{"formula": "YScTa2Ga4As4", "sg": "C222, no. 21", "xc": "PBEsol", "electronic density of states near the Fermi level (within about 0.4 eV) [states/eV per atom]": 0.440}
{"formula": "WVS4", "sg": "P-6m2, no. 187", "case": "neutral antisite vanadium on the tungsten sublattice, 24-atom simulation cell", "xc": "r2SCAN", "electronic density of states near the Fermi level (within about 0.4 eV) [states/eV per atom]": 0.269, "spin polarization near the Fermi level [%]": -25.87, "total spin magnetic moment of the cell [Bohr magnetons]": 3.913, "largest single-site spin moment (m_max) [Bohr magnetons]": 0.879}
{"formula": "Sr2Pd2In", "sg": "C2/c, no. 15", "case": "substitutional silver impurity at the palladium site, 8.33% Ag-doped", "xc": "PW91", "electronic density of states near the Fermi level (within about 0.4 eV) [states/eV per atom]": 0.489}
{"formula": "Ti2NbMoN4", "sg": "P-3m1", "xc": "AM05", "electronic density of states near the Fermi level (within about 0.4 eV) [states/eV per atom]": 0.580}
{"formula": "W2CoPtP2", "sg": "Pmn2_1, no. 31", "xc": "PBEsol", "electronic density of states near the Fermi level (within about 0.4 eV) [states/eV per atom]": 0.604}
{"formula": "TiReSi", "sg": "P-62m", "case": "neutral Si vacancy (6-fold site), 27-atom cell", "xc": "r²SCAN+D3(BJ)-ATM", "electronic density of states near the Fermi level (within about 0.4 eV) [states/eV per atom]": 0.523}
{"formula": "TaHf5CN5", "sg": "P3m1", "xc": "AM05", "electronic density of states near the Fermi level (within about 0.4 eV) [states/eV per atom]": 0.283}
{"formula": "YB12", "sg": "Fm-3m", "xc": "r2SCAN", "remark": "doubtful", "electronic density of states near the Fermi level (within about 0.4 eV) [states/eV per atom]": 0.073}
{"formula": "Hf4AlN3", "sg": "P6_3/mmc, no. 194", "case": "substitutional carbon impurity at the nitrogen site (site 1 of 2), 5.56% C-doped", "xc": "PBEsol", "electronic density of states near the Fermi level (within about 0.4 eV) [states/eV per atom]": 0.211}
{"formula": "Pd3Li", "sg": "Pm-3m, no. 221", "case": "substitutional lead impurity at the lithium site, 1/8 substitution", "xc": "MS2", "electronic density of states near the Fermi level (within about 0.4 eV) [states/eV per atom]": 0.785}
{"formula": "WMo", "sg": "C2/m, no. 12", "case": "substitutional tantalum impurity at the tungsten site (next to 4 Mo and 4 W), 1/12 substitution", "xc": "r2SCAN", "electronic density of states near the Fermi level (within about 0.4 eV) [states/eV per atom]": 0.494}
{"formula": "WGe2 (tungsten digermanide)", "sg": "I4/mmm, no. 139", "case": "substitutional aluminum impurity at the germanium site, 1/18 substitution", "xc": "optB88-vdW", "electronic density of states near the Fermi level (within about 0.4 eV) [states/eV per atom]": 0.289}
{"formula": "BaPd2CTe", "sg": "Pmm2, no. 25", "xc": "PBEsol", "electronic density of states near the Fermi level (within about 0.4 eV) [states/eV per atom]": 0.435}
{"formula": "ZrNi2", "sg": "Fd-3m, no. 227", "case": "neutral antisite nickel on the zirconium sublattice, 24-atom simulation cell", "xc": "LAK", "electronic density of states near the Fermi level (within about 0.4 eV) [states/eV per atom]": 0.789}
{"formula": "TaMoS2Se2", "sg": "P3m1, no. 156", "case": "neutral sulfur monovacancy (next to 3 Ta), biaxial ε_∥ = -1.5% on (0001), 24 atoms/cell", "xc": "optB88-vdW", "remark": "doubtful", "electronic density of states near the Fermi level (within about 0.4 eV) [states/eV per atom]": 0.328}
{"formula": "R8 germanium", "case": "neutral interstitial carbon atom, 32-atom simulation cell", "xc": "PBE", "electronic density of states near the Fermi level (within about 0.4 eV) [states/eV per atom]": 0.199}
{"formula": "rock-salt titanium(III) nitride", "xc": "PBEsol", "electronic density of states near the Fermi level (within about 0.4 eV) [states/eV per atom]": 0.429}
{"formula": "Co3S4", "sg": "Fd-3m", "case": "Mn substituting for Co (6-fold site), 16.7% Mn", "xc": "PBE", "remark": "doubtful", "electronic density of states near the Fermi level (within about 0.4 eV) [states/eV per atom]": 0.657, "spin polarization near the Fermi level [%]": 2.58, "total spin magnetic moment of the cell [Bohr magnetons]": 1.955, "largest single-site spin moment (m_max) [Bohr magnetons]": 2.704}
{"formula": "Mg4PbP2As2", "sg": "P4/mmm", "case": "neutral F interstitial, 36-atom cell", "xc": "r2SCAN", "remark": "doubtful", "electronic density of states near the Fermi level (within about 0.4 eV) [states/eV per atom]": 0.490}
{"formula": "rock-salt lanthanum monoantimonide", "case": "neutral antimony monovacancy, 32-atom simulation cell", "xc": "r²SCAN+D3(BJ)", "electronic density of states near the Fermi level (within about 0.4 eV) [states/eV per atom]": 0.291}
{"formula": "Sc2MnS3", "sg": "Immm", "xc": "r2SCAN", "remark": "not the ground state", "electronic density of states near the Fermi level (within about 0.4 eV) [states/eV per atom]": 0.439, "spin polarization near the Fermi level [%]": -13.19, "largest single-site spin moment (m_max) [Bohr magnetons]": 4.190}
{"formula": "SnP3", "sg": "R-3m", "case": "neutral Sn vacancy, 32-atom cell", "xc": "LAK", "remark": "doubtful: the average over energy may be far from the value at the Fermi level itself, and can even change the other way", "electronic density of states near the Fermi level (within about 0.4 eV) [states/eV per atom]": 0.176}
{"formula": "TaWS4", "sg": "P-6m2, no. 187", "case": "neutral tungsten monovacancy, 24-atom simulation cell", "xc": "PBE", "electronic density of states near the Fermi level (within about 0.4 eV) [states/eV per atom]": 0.631}
{"formula": "vanadium(IV) oxide(B)", "case": "(100) face, t_film = 11.5 Å", "xc": "PBEsol", "electronic density of states near the Fermi level (within about 0.4 eV) [states/eV per atom]": 0.400, "spin polarization near the Fermi level [%]": 81.57, "largest single-site spin moment (m_max) [Bohr magnetons]": 1.370}